{"compound": "isolated Y atom on the clean (101) surface of anatase-phase TiO₂", "method": "HSE06//r2SCAN+rVV10", "remark": "the same calculation in r2SCAN+rVV10 missed its lab check on barriers; the adatom is metastable, as it's lower once it enters or rearranges the surface; it may sink or react before it hops; the saddle lies beneath the surface; the program warned about an electronic state", "hopping diffusion barrier in the second easiest direction [eV]": 2.685}
{"compound": "a single Mn adatom on bare Si(100), with buckled dimers (p(2×2))", "method": "r2SCAN+rVV10", "remark": "this method missed its lab check on barriers; the search for paths was incomplete; the adatom is metastable, as it's lower once it enters or rearranges the surface; it may sink or react before it hops; a saddle lies slightly off the traced path; probably depends on the cell's size; assumes that the spin changes freely along the path; functionals disagree on its spin", "hopping diffusion barrier in the second easiest direction [eV]": 0.385}